Computed values

r²SCAN on HSE06 geometries predicts that Cl on O's site next to La on Zr's site in monoclinic ZrO2 (space group P21/c) (charge +1, spin 1/2, on the O site with 3 Zr at a mean 2.09 Å, about C1 symmetry, nucleus: Zr with 6 O at 2.04 to 2.23 Å and 1 Cl at 2.60 Å, 4.94 Å from the atom with the most spin) (remark: this charge is never the stable one; the isotropic part is numerically unsure by about 3 MHz; the isotropic part lacks core polarization; in a test radical the isotropic part was over 25% off the all-electron value) has an isotropic ⁹¹Zr hyperfine coupling a of -8.44 MHz.